DFT results

Within v2-sregTM, Co₅NiAl₆ in Immm is found to have a spin polarisation near the Fermi level of 37.92 % and a largest spin moment on one atom of 0.455 μB.

the Fe₂AlSi (110) surface in P4/mmm (film thickness 3.9 Å) was studied in r²SCAN (remark: doubtful), where its spin polarisation near the Fermi level equals -53.06 %.

Within SCAN+rVV10, the IrCoPtAl (110) surface in P4mm (film thickness 3.9 Å) (remark: doubtful) is found to have a spin polarisation near the Fermi level of -33.89 %.

the Fe₂Co₃Ga (101̄0) surface in P3̄m1 (film thickness 6.9 Å) was studied in HSE06 (remark: doubtful), where its spin polarisation near the Fermi level equals 28.21 %.

Within HSE06, the FeRhCu₂ (100) surface in I4̄m2 (film thickness 3.7 Å) (remark: doubtful) is found to have a spin polarisation near the Fermi level of -2.22 %.

A neutral missing Ca atom (v_Ca) in BaCaCuBiO₅ in P4mm (36-atom simulation cell) was studied in r²SCAN (remark: doubtful), where its spin polarisation near the Fermi level equals -14.79 %, its net spin moment of the cell equals 1.372 μB and its largest spin moment on one atom equals 0.239 μB.

Within HSE06, the RuCo₂CuAl₄ (100) surface in I4/mmm (film thickness 3.9 Å) is found to have a spin polarisation near the Fermi level of 24.00 % and a largest spin moment on one atom of 1.810 μB.

the Co₂Ni₃Cu (0001) surface in P3̄m1 (film thickness 6.1 Å) was studied in PBEsol (remark: doubtful), where its spin polarisation near the Fermi level equals -69.78 %.

Ru substituting for Ir in LaIrO4 in P21/c (1 in 4) was studied in HSE06, where its spin polarisation near the Fermi level equals -92.03 %, its net spin moment of the cell equals 5 μB and its largest spin moment on one atom equals 1.727 μB.

The (110) surface of MnCu2In in Fm-3m (8.6 Å film) was studied in r2SCAN+rVV10 (remark: doubtful), where its spin polarisation near the Fermi level equals -23.41 %.

Within PBEsol, the CeScSi (001) surface in I4/mmm (film thickness 7.8 Å) is found to have a spin polarisation near the Fermi level of 73.26 %.

Gd substituting for Mo in VMoO5 in P4/n (1 in 4) was studied in PBEsol, where its spin polarisation near the Fermi level equals -0.89 %, its net spin moment of the cell equals 7.038 μB and its largest spin moment on one atom equals 6.815 μB.

Within r2SCAN+D3(BJ)-ATM, an In-on-Cu substitution (In_Cu) (site 1 of 2) in Cu₂ZnSnO₄ in Pmm2 (1 out of 8) is found to have a spin polarisation near the Fermi level of -22.83 %, a net spin moment of the cell of 2.215 μB and a largest spin moment on one atom of 0.607 μB.

Within r²SCAN, a Cr-on-vanadium substitution (Cr_V) in VWMoRu in F4̄3m (1 out of 8) is found to have a spin polarisation near the Fermi level of 28.21 % and a largest spin moment on one atom of 3.014 μB.

An Ir-on-Co substitution (Ir_Co) (next to 9 Co and 3 Cu) in Co₃Ni₃Cu₄ in P3m1 (Ir doping level: 11.1%) was studied in r²SCAN (remark: doubtful), where its spin polarisation near the Fermi level equals -52.61 % and its net spin moment of the cell equals 20.79 μB.

the Fe₅Pt₂PdNi₂ (110) surface in P4/mmm (film thickness 5.6 Å) was studied in r²SCAN (remark: doubtful), where its spin polarisation near the Fermi level equals -58.27 %.